tetragonal TiSn₂O₄ (P4₂/mbc), compare: mixture / RPBE against the same mixture relaxed again / energy above the competing-phase mixture (RPBE) -37 meV atom⁻¹
Mg2In2Se5 (P-3m1), compare: mixture / RPBE against the same mixture relaxed again / energy above the competing-phase mixture (RPBE) 22 meV atom⁻¹